[DFT-r2SCAN] a-InGaZnO4 (cooling rate 3 K/ps), Ga atom (bonded to 4 O; 3.82 Å from the defect) at an O vacancy (charge +2; the missing O was bonded to 3 In; nearest metals In at 2.3 Å, In at 2.6 Å, In at 2.7 Å, Ga at 2.8 Å and Ga at 3.1 Å) (remark: not checked against measurements; a learned potential made the glass; without the cell's charged background, about 0.2 eV higher per unit of positive charge; with the core hole its sign may differ): initial-state chemical shift of the Ga 1s binding energy from its mean in the defect-free film = 0.22 eV, initial-state contribution to the Ga 1s binding energy shift, referenced to the same atom with no defect present = 0.06 eV